Compound; Method; Remark; Electron barrier [eV]; Hole barrier [eV]
Pd on AlGaN2(0001); r2SCAN with HSE06 band edges; this method failed its lab check; 2.31; 1.87
TaSi2/H-terminated diamond(001) contact; r2SCAN with HSE06 band edges; this method failed its lab check; 4.96; 0.34